Calculated properties

wurtzite AlN co-doped with Li (8.33% of cation sites) and Si (16.7% of cation sites) (stress-free, Al36Si8Li4N48 SQS supercell, one configuration) was studied in r2SCAN+rVV10, where its mean Bader charge on Al atoms equals 2.50 e, its mean Bader charge on Si atoms equals 3.15 e, its mean Bader charge on Li atoms equals 0.87 e and its mean Bader charge on N atoms equals -2.47 e.
Within r2SCAN+rVV10, wurtzite Al0.75Sc0.25N with 8.33% La on the cation sublattice ((0001) film, in-plane biaxial strain -3%, a single quasi-random Al32Sc12La4N48 configuration) is found to have a mean Bader charge on Al atoms of 2.49 e, a mean Bader charge on La atoms of 1.77 e, a mean Bader charge on Sc atoms of 1.86 e and a mean Bader charge on N atoms of -2.27 e.
Within r2SCAN+rVV10, wurtzite AlN doped with La (8.33% of all cation sites), with the dopants filling adjacent c-planes in sequence (relaxed lattice, Al44La4N48 simulation cell) is found to have a mean Bader charge on Al atoms of 2.49 e, a mean Bader charge on La atoms of 1.74 e and a mean Bader charge on N atoms of -2.43 e.
Within r2SCAN+rVV10, Mg/Ti co-doped rocksalt Al0.67Sc0.33N with 8.33% Mg and 8.33% Ti on the cation sites (stress-free, Al24Sc16Ti4Mg4N48 SQS supercell, one configuration) is found to have a mean Bader charge on Al atoms of 2.52 e, a mean Bader charge on Sc atoms of 1.89 e, a mean Bader charge on Mg atoms of 1.71 e, a mean Bader charge on Ti atoms of 2.08 e and a mean Bader charge on N atoms of -2.20 e.
sphalerite-structure Al0.75Sc0.25N:(Ca,Zr) with 4.17 at.% Ca and 4.17 at.% Zr relative to all cations (stress-free, Al32Sc12Zr2Ca2N48 SQS supercell, one configuration) was studied in r2SCAN+rVV10, where its mean Bader charge on Al atoms equals 2.48 e, its mean Bader charge on Sc atoms equals 1.86 e, its mean Bader charge on Ca atoms equals 1.41 e, its mean Bader charge on Zr atoms equals 2.27 e and its mean Bader charge on N atoms equals -2.27 e.
layered hexagonal AlN doped with 16.7 cat% Y, held flat (in-plane cell vectors of the wurtzite phase's (0001) plane scaled by -1% biaxial strain, one special quasi-random Al40Y8N48 cell) was studied in r2SCAN+rVV10, where its mean Bader charge on Al atoms equals 2.51 e, its mean Bader charge on Y atoms equals 1.95 e and its mean Bader charge on N atoms equals -2.42 e.
Within r2SCAN+rVV10, layered hexagonal (held flat) AlN with compensating vacancies on 4.17% of the cation sites and compensating vacancies on 4.17% of the N sites (stress-free, Al46N46 cell) is found to have a mean Bader charge on Al atoms of 2.52 e and a mean Bader charge on N atoms of -2.52 e.
h-BN-like Al0.67Sc0.33N with 6.25% Hf and 2.08% compensating vacancies on the cation sublattice, constrained to be planar (stress-free, Al28Sc16Hf3N48 SQS supercell, one configuration) was studied in r2SCAN+rVV10, where its mean Bader charge on Al atoms equals 2.51 e, its mean Bader charge on Sc atoms equals 1.88 e, its mean Bader charge on Hf atoms equals 2.34 e and its mean Bader charge on N atoms equals -2.24 e.
wurtzite AlN with 16.7% In on the cation sublattice ((0001) film, in-plane biaxial strain +1%, a single quasi-random Al40In8N48 configuration) was studied in r2SCAN+rVV10, where its mean Bader charge on Al atoms equals 2.50 e, its mean Bader charge on In atoms equals 1.55 e and its mean Bader charge on N atoms equals -2.34 e.
wurtzite Al0.75Sc0.25N with 16.7% Y on the cation sublattice ((0001) film, in-plane biaxial strain 0%, a single quasi-random Al28Sc12Y8N48 configuration) was studied in r2SCAN+rVV10, where its mean Bader charge on Al atoms equals 2.49 e, its mean Bader charge on Y atoms equals 1.97 e, its mean Bader charge on Sc atoms equals 1.88 e and its mean Bader charge on N atoms equals -2.25 e.
Within r2SCAN+rVV10, wurtzite AlN with Zn on 4.17% of the cation sites and O on 4.17% of the anion sites (stress-free, one quasi-random Al46Zn2N46O2 cell) is found to have a mean Bader charge on Al atoms of 2.50 e, a mean Bader charge on Zn atoms of 1.10 e, a mean Bader charge on N atoms of -2.48 e and a mean Bader charge on O atoms of -1.73 e.
Within r2SCAN+rVV10, Ti/C co-substituted wurtzite Al0.67Sc0.33N (4.17% of cation sites Ti, 4.17% of anion sites C) (stress-free, Al30Sc16Ti2C2N46 SQS supercell, one configuration) is found to have a mean Bader charge on Al atoms of 2.49 e, a mean Bader charge on Sc atoms of 1.88 e, a mean Bader charge on Ti atoms of 1.94 e, a mean Bader charge on N atoms of -2.26 e and a mean Bader charge on C atoms of -2.40 e.
Within r2SCAN+rVV10, non-polar orthorhombic (Pbcn) HfO2 with Al on 6.25% of the cation sites and compensating vacancies on 1.56% of the O sites, with the dopants filling adjacent cation planes in turn, normal to the polar phase's c axis (relaxed lattice, Hf30Al2O63 simulation cell) is found to have a mean Bader charge on Al atoms of 2.59 e, a mean Bader charge on Hf atoms of 2.74 e and a mean Bader charge on O atoms of -1.39 e.
Within r2SCAN+rVV10, sphalerite-structure AlN:(Zn,V) with 8.33 at.% Zn and 4.17 at.% V relative to all cations (stress-free, Al42Zn4V2N48 SQS supercell, one configuration) is found to have a mean Bader charge on Al atoms of 2.49 e, a mean Bader charge on V atoms of 2.00 e, a mean Bader charge on Zn atoms of 1.07 e and a mean Bader charge on N atoms of -2.35 e.
layered hexagonal (held flat) AlN with Zn on 12.5% of the cation sites and Hf on 12.5% of the cation sites (stress-free, one quasi-random Al36Zn6Hf6N48 cell) was studied in r2SCAN+rVV10, where its mean Bader charge on Al atoms equals 2.52 e, its mean Bader charge on Hf atoms equals 2.35 e, its mean Bader charge on Zn atoms equals 1.14 e and its mean Bader charge on N atoms equals -2.33 e.
Ca/Ta co-doped rocksalt AlN with 25% Ca and 12.5% Ta on the cation sites (stress-free, Al30Ca12Ta6N48 SQS supercell, one configuration) was studied in r2SCAN+rVV10, where its mean Bader charge on Al atoms equals 2.49 e, its mean Bader charge on Ta atoms equals 2.58 e, its mean Bader charge on Ca atoms equals 1.42 e and its mean Bader charge on N atoms equals -2.24 e.